Calculated properties

Task: estimate the PBE+D3(BJ) result for a sheet of In2SeS (space group P3m1) (1 layer) (remark: doubtful).
Answer: valence band maximum below the vacuum level 6.29 eV

Task: estimate the HSE06@PBE result for a sheet of SnGeS2Se2 (space group Pm) (1 layer) (remark: doubtful).
Answer: valence band maximum below the vacuum level 6.57 eV

Q: What does PBEsol give for a BaAg2SnS4(010) slab (space group I222) (7.1 Å film)?
A: The valence band maximum below the vacuum level is 5.64 eV.

Q: What does r2SCAN+D3(BJ) give for a sheet of WMoTe4 (space group Cm) (4 layers) (remark: doubtful)?
A: The valence band maximum below the vacuum level is 4.93 eV.